DFT results

rutile manganese(II) fluoride (P42/mnm) by HSE06 -> max. atomic moment 4.28 μB, magnetisation μ_0M 0.00 T, E(lowest non-FM order) − E(FM) -22 meV per magnetic atom; vs expt.: ordered moment = 5 μB (rutile, for Mn)
Sr2LuSbO6 (R-3) by r2SCAN -> calculated band gap 4.39 eV
Rh4As3Te5 (R3) by r2SCAN -> V/N 20.7 A^3/atom
Li2CdSiO4 (Pmn21) by r2SCAN -> hydrostatic piezoelectric coefficient d_h 0.7 pC/N, minimum principal converse piezoelectric coefficient d with the field along the polar axis -5.3 pC/N, largest shear piezoelectric strain constant 13.4 pC/N, k²_max (thickness-shear mode) 12.6 %
Tl4SnTe3 (I4/mcm) by HSE06 with spin-orbit coupling -> CBM spin splitting (HSE06) 0.000 meV, E_g (HSE06+SOC) 0.09 eV, HSE06 spin-splitting energy ΔE at the VBM 0.000 meV, α_R (CBM, HSE06) 0.00 eV Å, VBM Rashba splitting coefficient calculated with HSE06 0.00 eV Å, difference between the minimum direct gap and the fundamental gap (HSE06+SOC) 0.00 eV
Si10O19 (P1) by r2SCAN -> magnetization M 0.00 μB per atom
thallium(I) orthovanadate (Imm2) by r2SCAN, averaged at 300 K -> ⟨m_h*⟩ 1.00 m_0
NaLiBa2Sb2 (Pmma) by r2SCAN+rVV10 -> magnetization M 0.00 μB per atom